Calculated properties

We ran r2SCAN meta-GGA on ordered Sn0.25Ge0.75(10-10) surface (space group P-3m1) (H-capped slab of thickness 3.6 Å) and found that its z_max − z_min of the non-H nuclei in the slab is 2.275 Å and its shortest distance between non-H atoms is 2.424 Å.